Simulation summary

Task: estimate the DFT (r2SCAN) result for ordered Cs₀.₇₅Rb₀.₂₅H (space group Pm3̄m).
Answer: formation energy from the elements -0.26 eV per atom

Task: estimate the SevenNet-0 (machine-learned potential) result for CsBSe3 (space group P21/c).
Answer: formation energy from the elements -0.60 eV per atom

Task: estimate the PET-OMat-S (machine-learned potential) result for Mn₃Fe₂Pt₃Ni₄ (space group Pm) (remark: not the ground state).
Answer: formation energy from the elements -0.15 eV per atom

Q: What does DFT (LDA) give for NbSiC2 (space group P63mc)?
A: The formation energy from the elements is 0.15 eV per atom.

Task: estimate the rev-vdW-DF2 result for NbW₂ReS₈ (space group Pmm2).
Answer: formation energy from the elements -0.91 eV per atom

Task: estimate the DFT (PBE) result for InSc2BN4 (space group Cm) (remark: doubtful: it includes the strain energy of another functional's geometry).
Answer: formation energy from the elements -0.75 eV per atom

Task: estimate the MACE-MPA-0 (machine-learned potential) result for ZrVS4 (space group Pc).
Answer: formation energy from the elements -0.99 eV per atom

Task: estimate the DFT (PBE) result for NiSi₂ (space group P3̄m1) (remark: doubtful: it includes the strain energy of another functional's geometry).
Answer: formation energy from the elements -0.12 eV per atom
In the lab, NiSi2 (Fm-3m) shows a formation enthalpy of -86.5 kJ/mol, or -0.299 eV/atom (298 K).

Q: What does PBEsol+D3(BJ) give for BiSbTe3 (space group P2/m) (remark: doubtful: it includes the strain energy of another functional's geometry)?
A: The formation energy from the elements is -0.14 eV per atom.

Task: estimate the WC result for Co₂HfSi₂ (space group I4/mmm) (remark: doubtful: it includes the strain energy of another functional's geometry).
Answer: formation energy from the elements -0.80 eV per atom

Task: estimate the DFT (PBE) result for D022-TiGa₃ (space group I4/mmm).
Answer: formation energy from the elements -0.38 eV per atom

Task: estimate the DFT (PBEsol) result for ZrPtSi₂ (space group Pmn2₁).
Answer: formation energy from the elements -0.80 eV per atom

Q: What does DFT (PBE) give for Sc₂InN₃ (space group Immm) (remark: doubtful: it includes the strain energy of another functional's geometry)?
A: The formation energy from the elements is -1.12 eV per atom.

Q: What does PBE+D3(BJ) give for a two-dimensional (2D) nanosheet of monoclinic InSe (1 layer)?
A: The formation energy from the elements is -0.32 eV per atom.

Task: estimate the DFT (PBE) result for BeAgGaS₃ (space group P1̄) (remark: doubtful: it includes the strain energy of another functional's geometry).
Answer: formation energy from the elements -0.55 eV per atom

Task: estimate the DFT (PBEsol) result for Ba2HF3 (space group R3m).
Answer: formation energy from the elements -3.02 eV per atom